DFT results

Crystal & Space group & Method & Phonon-limited resistivity at 300 K [μΩ cm] \\
\hline
La3ThAs4 & Pm-3m & DFT-r2SCAN & 27.5 \\